Task: estimate the SOGGA11 result for a neutral vacant P site (VP) (site 3 of 4) in ordered GaP₀.₈Sb₀.₂ (Cm) (vs. pure elements, 30 atoms/cell) (remark: doubtful).
Answer: ΔE_f 2.6 eV

Task: estimate the PET-MAD-S 1.6 (machine-learned potential) result for a neutral P interstitial in Y2ZrP3 (I4/mmm) (30-atom cell, from the pure elements).
Answer: ΔE_f 1.5 eV

Task: estimate the MS0 result for a neutral Zr-on-Sc antisite (ZrSc) in Sc₆ZrS₈ (Fm3̄m) (vs. pure elements, 30 atoms/cell) (remark: doubtful: it includes the strain energy of another functional's geometry).
Answer: ΔE_f 1.1 eV

Q: What does optB88-vdW give for a neutral vacant Pd site (VPd) (next to 4 Ga, 2 Mg and 6 Pd) in MgPd₅Ga₂ (I4/mmm) (vs. pure elements, 32 atoms/cell) (remark: doubtful: it includes the strain energy of another functional's geometry)?
A: The ΔE_f is 1.3 eV.

Q: What does HSE give for a neutral Zr-on-Mg antisite (ZrMg) (14-fold site) in Mg₃ZrCu₄ (R3̄m) (vs. pure elements, 32 atoms/cell) (remark: doubtful: it includes the strain energy of another functional's geometry)?
A: The ΔE_f is 0.3 eV.

Q: What does GGA-PBEsol give for a neutral vacant In site (VIn) (site 3 of 6) in In₆N₅As (P3m1) (vs. pure elements, 36 atoms/cell)?
A: The ΔE_f is 4.9 eV.

Q: What does vdW-DF2 give for a neutral Ag-on-Pd antisite (AgPd) in Pd₂AgZn (Fm3̄m) (vs. pure elements, 32 atoms/cell)?
A: The ΔE_f is 0.7 eV.

Task: estimate the r²SCAN result for a neutral Ga-on-P antisite (GaP) (site 1 of 4) in Ga₅Al₂P₄Sb₃ (Cm) (vs. pure elements, 42 atoms/cell).
Answer: ΔE_f 2.2 eV